{"formula": "Al diffusion along the Σ5 (210)[001] symmetric tilt grain boundary in fcc Cu", "xc": "r2SCAN meta-GGA", "remark": "this method missed its lab check", "energy of the substitutional Al above the most stable state of Al there [eV]": 0.00, "energy of the pair of substitutional Al and a vacancy on Cu sites above the most stable state of Al there [eV]": 0.38, "energy of the Al interstitial or interstitialcy above the most stable state of Al there [eV]": 0.32}
{"formula": "IGZO", "sg": "P2/m", "case": "point defect Se_O, with its cations ordered, on the O site with 2 Ga + 2 Zn neighbours at a mean 2.03 Å, net spin 0 μB at charge +2 and 1 μB at charge +1", "xc": "HISS", "remark": "one charge is never the lowest (negative U); one vibration describes it poorly; such values missed their lab check", "Huang Rhys factor (charge +2, from the geometry of charge +1)": 58, "effective phonon energy (charge +2, along the +2/+1 configuration coordinate) [meV]": 36, "effective phonon energy (charge +1, along the +2/+1 configuration coordinate) [meV]": 21}